First-principles data

r2SCAN+U predicts that KMgUBr6 (space group P-31c) has a calculated least direct gap of 2.51 eV and a calculated band gap with spin-orbit coupling of 2.20 eV.
r2SCAN+U predicts that Na2BaNp2O7 (space group I4/mmm) has a calculated least direct gap of 1.64 eV and a calculated band gap with spin-orbit coupling of 0.89 eV.
HSE06 predicts that Cs2MnZr3O8 (space group R3m, rhombohedral) has a calculated least direct gap of 3.97 eV.
HSE06 predicts that K5Pa3Se8 (space group R-3m, rhombohedral) has a calculated least direct gap of 0.44 eV.